First-principles data

DFT-r2SCAN predicts that K3Gd3O5NH (C2/m, monoclinic) (remark: the magnetic order is undecided) has a largest atomic magnetic moment of 6.89 μ_B, a magnetization of 0.00 T and an energy by which FM order is favored over the best competing order of -4 meV per magnetic atom.

DFT-r2SCAN predicts that Lu2MgZrN4 (I4/mmm, tetragonal) has a calculated VBM–CBM gap of 0.5 eV.

r²SCAN+rVV10 gives a neutral Te vacancy (VTe) in Sr10Sb2Te7 (R-3m, rhombohedral) (Te-rich regime) a ΔE_f of 4.3 eV.

DFT-r2SCAN predicts that the (001) Ti5AlGeSi8 surface (I4_1/a, tetragonal) (remark: on (001), next to Si and Ti, at a higher saddle than the lowest, with the bond at 1.23 Å) has an E_TS for N2 dissociation in r2SCAN of 1.210 eV.

DFT-r2SCAN predicts that MgPt2Al (Fm-3m) has a ρ_calc of 12.37 g cm⁻³, a decomposition energy (negative if stable) of 54 meV atom⁻¹, a cohesive energy per atom of 5.14 eV per atom and an electronic DOS g(E_F) of 0.37 per eV per atom.

r²SCAN+rVV10 predicts that CaSc2Se4 (P2/m, monoclinic) has a ρ_calc of 4.22 g cm⁻³, a decomposition energy (negative if stable) of 13 meV atom⁻¹ and a cohesive energy per atom of 5.13 eV per atom.

DFT-r2SCAN gives the (111) TaWFeCoGeSi surface (P1, triclinic) (non-spin-polarized) (remark: may be polar) an E_surf of 2.7 J m⁻².

DFT-r2SCAN predicts that the (110) Ni2ZrSn surface (Fm-3m, cubic) (non-spin-polarized) has an E_surf of 1.6 J m⁻².

r²SCAN+rVV10 predicts that the (001) CrTa2Re2O15 surface (C2, monoclinic) has a VBM depth below vacuum (semi-local functional) of 9.13 eV and a depth of the conduction band minimum below the vacuum level in semilocal DFT of 7.48 eV.

DFT (LDA) gives Tl3VO4 (I-43m) a mean atomic volume of 18 Å3/atom.

DFT-r2SCAN predicts that PdAu19Tl9PbSb4P16 (Pm, monoclinic) has a mean atomic volume of 23 Å3/atom.

DFT-r2SCAN gives a neutral O vacancy (VO) in Sr2ScRhO6 (P2_1/c, monoclinic) (O-rich regime) a ΔE_f of 2.5 eV.

DFT-r2SCAN predicts that the (10-11) Pt3AgSn6 surface (P-3m1, trigonal) (remark: perhaps lowered by a distortion) has an E_surf of 0.5 J m⁻².

DFT-r2SCAN predicts that PbBi2V2MoO12 (P-4, tetragonal) has a ρ_calc of 6.85 g cm⁻³, a decomposition energy (negative if stable) of 53 meV atom⁻¹ and a cohesive energy per atom of 5.15 eV per atom.

DFT-r2SCAN predicts that the (121) Zr2NiRuSi2 surface (Pmc2_1, orthorhombic) (non-spin-polarized) has an E_surf of 2.1 J m⁻².

RPBE predicts that Ta8CuAu3 (Pmmm, orthorhombic) (compare: mixture) has a RPBE equilibrium volume of 17.84 Å3/atom and an energy of formation E_f at the RPBE level of -0.063 eV per atom.